Simulation summary

1. tetragonal Nb₂MnFe (P4/mmm, #123): MACE-MPA-0 (machine-learned potential) lowest optical phonon at the zone centre (negative if imaginary) 116.1 cm⁻¹